DFT results

1. Ti3Ir4 in I4/mmm: DFT (PBEsol) density of states within about 0.2 eV of the Fermi level 0.944 states/eV per atom
2. Hf4Pd4TlInSb2 in I-4: DFT (PBEsol) energy of formation -0.64 eV/atom
3. Mg3Y3PtCu2 in P-62m: SevenNet-l3i5 (machine-learned potential) bulk modulus 67 GPa
4. Mn2Pd4InBi in R-3m: hybrid DFT (HSE06) calculated band gap 0.00 eV
5. CdZrO3 in Pnma, under an applied pressure of 5 GPa: hybrid DFT (HSE06) longest distance from O to its first shell of neighbours 2.361 Å, change in volume -2.555 %
6. C14H10N4O4 in P-1, uniaxial [100] strain of -2.4%, laterally clamped: r2SCAN+D3(BJ) mean electron mass 3.42 m_e
7. MoPO5 in C2/c: PBEsol+SOC net moment 0.14 μB/atom
8. Zr3RuSi3 in C2/m: DFT (r2SCAN) energy of formation -0.98 eV/atom
9. Ag5Li3 in P4/mmm, under an applied pressure of 3 GPa: hybrid DFT (HSE06) density of states within about 0.2 eV of the Fermi level 0.268 states/eV per atom
10. SnGaF5 in Immm: DFT (PBEsol) mean electron mass 0.57 m_e
11. Ba4PtTeI2 in P2/m: MACE-MPA-0 (machine-learned potential) shear modulus (Hill average) 10.05 GPa, Young's modulus (Hill average) 24.69 GPa, Poisson's ratio (Hill average) 0.228, longitudinal speed of sound in a polycrystal 2.293 km/s, transverse speed of sound in a polycrystal 1.361 km/s, elastic Debye temperature 128.0 K
12. Li8WSe3O16 in P2: DFT (PBEsol) extinction coefficient at 193 nm 0.469
13. Cs2Sc2As2O in I4/mmm: hybrid DFT (HSE06) calculated band gap 0.70 eV
14. Pt4SiGe3 in Pmm2: DFT (PBEsol) energy of formation 0.37 eV/atom
15. In2PbS5 in P1, at the lattice parameters of In2SnS5: PBEsol+D3 hole mass (harmonic mean over directions) 0.713 m_e
16. Ca4RhAg3 in R-3m: DFT (PBEsol) density of states within about 0.2 eV of the Fermi level 0.483 states/eV per atom, shear modulus (Hill average) 22.07 GPa, Young's modulus (Hill average) 57.61 GPa, elastic constant C11 80.74 GPa, elastic constant C12 36.46 GPa, elastic constant C13 30.69 GPa
17. Lu6P2SbAs3 in Cm: DFT (r2SCAN) mean distance from the Lu site to its 6 nearest neighbours 2.846 Å
18. ordered GaSe0.75S0.25 in P63mc, under uniaxial strain of -1.2% in the [1-100] direction: MACE-MPA-0+D3(BJ) (machine-learned potential) energy relative to the unstrained cell 0.950 meV/atom, uniaxial stress, positive in tension -1.067 GPa
19. YSn3 in P4/mmm: DFT (r2SCAN) volume 25.9 Å³/atom
20. Ga2Sn4BiAs in Aem2: PET-OMat-S (machine-learned potential) bulk modulus 37 GPa
21. CrPt9Ag2 in P4/mmm, AFM stacking of FM (001) layers: DFT (PBEsol) net moment 0.00 μB/atom
22. HfTaV2C4 in C2/m, +4.5% uniaxial strain along [100]: DFT (PBEsol) volume 10.4 Å³/atom
23. MnCoPd2Ni2 in P2/m: PET-OMat-S (machine-learned potential) (remark: without LO-TO splitting) top optical phonon 266 cm-1
24. Nb3SnS5Se3 in P3m1, at 1 GPa: rev-vdW-DF2 density of states within about 0.4 eV of the Fermi level 0.504 states/eV per atom